crystal	symmetry	method	remark	result
triclinic BaAg2HfSeS3	#1	PBEsol	doubtful	direction-averaged optical dielectric constant 7.567; static refractive index n(0) averaged over directions 2.751
tetragonal GaAl4As2Bi3	#119	HSE06	-	calculated bandgap energy 0.6 eV
trigonal ordered Mg0.25Hg0.75Te	#156	BLYP	without LO-TO splitting	top zone-centre optical mode 238 1/cm
trigonal BaMgHg2Al2	#164	SevenNet-l3i5 (machine-learned potential)	without LO-TO splitting	top zone-centre optical mode 207 1/cm
monoclinic Sc2Ge2Te7	#12	optB86b-vdW	-	electronic DOS in a window of about ±0.4 eV centered on the Fermi energy 0.499 states/eV per atom
Hf2ZnN	P63/mmc	r2SCAN+SOC	-	calculated bandgap energy 0.0 eV
tetragonal Na2AgAsTe4	#82	rev-vdW-DF2	-	volume per atom 32 Å³ per atom
tetragonal ZnIn2SiP4	#121	r²SCAN	-	calculated direct gap Eg,dir 1.887 eV